First-principles data

Q: What does vdW-DF2 give for BCl3 adsorbate on the clean (110) surface of copper (coverage 0.93 × 10¹⁴ cm⁻², molecular state)?
A: The shortest interfacial B-Cu bond, adsorbate B to substrate Cu is 2.13 angstrom.